Crystal  Symmetry  Functional  Remark  Electron effective mass [m_0]
monoclinic Cs9K3In2As6  Pm, no. 6  GGA-PBE  -  0.17
orthorhombic Tl2Ga2TeSe3  Fmm2, no. 42  GGA-PBEsol  doubtful: the gap is so narrow that the bands may be inverted  0.34